DFT results

GdAg₂In (Fm3̄m, #225) was studied in GGA-PBE, where its maximum atomic magnetic moment μ_max equals 7.00 Bohr magnetons, its volume magnetization μ_0M equals 0.00 T, its unsigned degree of spin polarisation at E_F equals 0.0 % and its energy by which FM order is favored over the best competing order equals -7 meV per magnetic atom.
H₃B₇O₉ (R3, #146) was studied in GGA-PBE, where its mass density equals 0.71 g/cc, its E_compound − E_competing phases equals 42 meV/atom and its E_coh equals 5.99 eV atom⁻¹.